DFT results

Crystal  Symmetry  Case  Method  Remark  Result
orthorhombic Si2CN4 (silicon carbodiimide nitride)  Aea2  B-for-N substitution, 8b site, 1 C neighbours, mean distance 1.21 Å, μ_i = μ_i(elemental phase)  hybrid DFT (HSE06)  not checked against measurements  energy of defect formation with the Fermi level at the gap centre 3.81 eV; most stable charge state with the Fermi level at midgap 1 e; defect formation energy at the valence band maximum (q = +2) -0.47 eV; defect formation energy at the valence band maximum (q = +1) 0.90 eV; defect formation energy at the valence band maximum (q = 0) 3.96 eV; defect formation energy at the valence band maximum (q = -1) 7.67 eV
anatase titania  -  B in an interstitial position, using elemental reference phases for the atomic chemical potentials  hybrid DFT (HSE06)  a lower state may be missing; not checked against measurements  energy of defect formation with the Fermi level at the gap centre -5.35 eV; most stable charge state with the Fermi level at midgap 3 e; defect formation energy at the valence band maximum (q = +3) -10.87 eV
GaSb (gallium(III) antimonide)  -  Sn-for-Sb substitution, using elemental reference phases for the atomic chemical potentials  r²SCAN+rVV10 with HSE06 band edges  an unsure finite-size correction; not checked against measurements  energy of defect formation with the Fermi level at the gap centre 0.55 eV; most stable charge state with the Fermi level at midgap -1 e
β-trisilicon tetranitride  -  H in an interstitial position, using elemental reference phases for the atomic chemical potentials  r²SCAN with HSE06 band edges  a lower state may be missing; not checked against measurements  energy of defect formation with the Fermi level at the gap centre 1.48 eV; most stable charge state with the Fermi level at midgap 1 e
tetragonal ordered Ge0.25Si0.75  P-4m2  C in an interstitial position, chemically ordered alloy, elemental reservoirs (Δμ_i = 0 for all species)  rev-vdW-DF2 with HSE06 band edges  a lower state may be missing; not checked against measurements  energy of defect formation with the Fermi level at the gap centre 3.24 eV; most stable charge state with the Fermi level at midgap 0.00 e
ZnO (zinc(II) oxide)  -  Mo-for-Zn substitution, using elemental reference phases for the atomic chemical potentials  rev-vdW-DF2 with HSE06 band edges  an unsure finite-size correction; not checked against measurements  energy of defect formation with the Fermi level at the gap centre -0.23 eV; most stable charge state with the Fermi level at midgap 3 e
AlSb  F-43m  Ga on Al's site, with the pure elements as reservoirs  hybrid DFT (HSE06)  not checked against measurements  energy of defect formation with the Fermi level at the gap centre 0.08 eV; most stable charge state with the Fermi level at midgap 0.00 e; defect formation energy at the valence band maximum (q = 0) 0.08 eV
ZnTe  F-43m  H on Te's site, with the pure elements as reservoirs  r²SCAN+rVV10 with HSE06 band edges  not checked against measurements  energy of defect formation with the Fermi level at the gap centre 3.23 eV; most stable charge state with the Fermi level at midgap 1 e
ceria (cerium(IV) oxide)  Fm-3m  Ta in an interstitial position, using elemental reference phases for the atomic chemical potentials  rev-vdW-DF2 with HSE06 band edges  a lower state may be missing; an unsure finite-size correction; not checked against measurements  energy of defect formation with the Fermi level at the gap centre -1.95 eV; most stable charge state with the Fermi level at midgap 4 e
monoclinic B4C (tetraboron carbide)  Cm  Sb-for-C substitution, site 2a, first shell 6 × B at 1.74 Å on average, μ_i = μ_i(elemental)  r²SCAN with HSE06 band edges  not converged with the cell's size; not checked against measurements  energy of defect formation with the Fermi level at the gap centre 6.43 eV; most stable charge state with the Fermi level at midgap 1 e
CaF2  Fm-3m  Mg on Ca's site, with the pure elements as reservoirs  r²SCAN with HSE06 band edges  not checked against measurements  energy of defect formation with the Fermi level at the gap centre 2.12 eV; most stable charge state with the Fermi level at midgap 0.00 e
zinc-blende GaP  F-43m  interstitial O, with the pure elements as reservoirs  hybrid DFT (HSE06)  a lower state may be missing; not checked against measurements  energy of defect formation with the Fermi level at the gap centre -1.12 eV; most stable charge state with the Fermi level at midgap 0.00 e; defect formation energy at the valence band maximum (q = 0) -1.12 eV; defect formation energy at the valence band maximum (q = -2) 3.01 eV
ZnInGaO4  R3m  Sc on In's site, with the pure elements as reservoirs  hybrid DFT (HSE06)  a hybrid suits this metal reservoir poorly; not checked against measurements  energy of defect formation with the Fermi level at the gap centre -5.01 eV; most stable charge state with the Fermi level at midgap 0.00 e; defect formation energy at the valence band maximum (q = 0) -5.01 eV
cubic ordered In0.75Al0.25As  P-43m  O in an interstitial position, chemically ordered alloy, elemental reservoirs (Δμ_i = 0 for all species)  hybrid DFT (HSE06)  a lower state may be missing; not checked against measurements  energy of defect formation with the Fermi level at the gap centre -1.65 eV; most stable charge state with the Fermi level at midgap 0.00 e; defect formation energy at the valence band maximum (q = 0) -1.65 eV
α-aluminium oxide  -  As-for-O substitution, using elemental reference phases for the atomic chemical potentials  hybrid DFT (HSE06)  not checked against measurements  energy of defect formation with the Fermi level at the gap centre 12.33 eV; most stable charge state with the Fermi level at midgap 0.00 e; defect formation energy at the valence band maximum (q = +3) 1.53 eV; defect formation energy at the valence band maximum (q = +1) 8.51 eV; defect formation energy at the valence band maximum (q = 0) 12.33 eV; defect formation energy at the valence band maximum (q = -1) 16.95 eV
cuprite dicopper oxide  -  Li in an interstitial position, using elemental reference phases for the atomic chemical potentials  rev-vdW-DF2 with HSE06 band edges  a lower state may be missing; not checked against measurements  energy of defect formation with the Fermi level at the gap centre -0.51 eV; most stable charge state with the Fermi level at midgap 1 e